First-principles data

Mo substituting for Co at the Σ11 (113)[1-10] symmetric tilt grain boundary in fluorite CoSi2, one solute atom per 0.94 nm² by RPBE (remark: not checked against measurements) => segregation energy from its most stable form, off the lattice sites beside an empty Co site, in bulk CoSi2 (negative if bound) (most stable site) -1.51 eV
Ti on the Co sublattice at the coincidence-matched interface of Si-terminated CoSi2(111) and bilayer graphene, one solute per 1.10 nm² of interface, 3:7 surface-cell match, rotation angle 10.9°, graphene under 0.1% and 0.1% in-plane strain by RPBE+D4 (remark: not checked against measurements; an idealized interface, with no sites tried inside the graphene; a lower, rearranged form isn't counted) => segregation energy from its most stable form, off the lattice sites beside an empty Co site, in bulk CoSi2 (negative if bound) (most stable site) -0.75 eV